| Compound | Symmetry | System | Theory | Remark | Result |
|---|---|---|---|---|---|
| monoclinic HfO2 | - | Hf-site Sc (ScHf), N↑ − N↓ equivalent to 1 μB at q = 0 and 0 μB at q = -1 | HSE | the same atoms are lower as another defect; the host also self-traps holes; such energies were too low in their lab check | vertical photoionization energy (hole release from charge 0) 1.85 eV |
| β-Ga2O3 | - | Ga-site Cr (CrGa), 6-coordinate Ga site, mean Ga–O bond length 2.00 Å, spin-only moments 1 μB (charge +2) and 2 μB (charge +1), charge +2 in a higher-lying local minimum | r²SCAN | may be a broken-symmetry spin state; one charge would lose its carrier to a band; the host also self-traps holes; such energies were too low in their lab check | vertical photoionization energy (hole release from charge +2) 0.47 eV |
| α-quartz SiO2 | P3221 | Nb on Si's site, net spin 1 μB at charge 0 and 2 μB at charge -1 | r²SCAN | such energies were too low in their lab check | vertical photoionization energy (electron release from charge -1) 2.00 eV; vertical emission energy if radiative (hole capture at charge -1) 4.61 eV |
| InGaZnO4 | No. 10 | Sn–H defect pair (Sn_{Ga}–H_{i}), ordered-cation model, N↑ − N↓ equivalent to 1 μB at q = +1 and 0 μB at q = 0, q = 0 not in its lowest-energy configuration but a metastable one | DD-r²SCAN | one charge is never the lowest (negative U); the pair isn't bound at some charges; such values missed their lab check | vertical photoionization energy (electron release from charge 0) 2.40 eV; vertical emission energy if radiative (hole capture at charge 0) 1.68 eV |
| sapphire (Al2O3) | - | Al-site P (PAl), N↑ − N↓ equivalent to 1 μB at q = -3 and 0 μB at q = -4 | r²SCAN | one charge is never the lowest (negative U); an unsure charge correction; such energies were too low in their lab check | vertical photoionization energy (electron release from charge -4) 2.50 eV; vertical emission energy if radiative (hole capture at charge -4) 4.65 eV |
| β-Si3N4 | P63/m | Sb on N's site, on the N site with 3 Si neighbours at a mean 1.74 Å, net spin 0 μB at charge 0 and 1 μB at charge -1 | r²SCAN | it has rearranged away from the named sites; one charge is never the lowest (negative U); such energies were too low in their lab check | vertical photoionization energy (electron release from charge -1) 2.45 eV; vertical emission energy if radiative (hole capture at charge -1) 2.54 eV |
| monoclinic ZrO2 | - | O-site Te (TeO), 3-coordinate O site, mean O–Zr bond length 2.09 Å, spin-only moments 0 μB (charge 0) and 1 μB (charge -1) | r²SCAN | such energies were too low in their lab check | vertical photoionization energy (electron release from charge -1) 0.74 eV |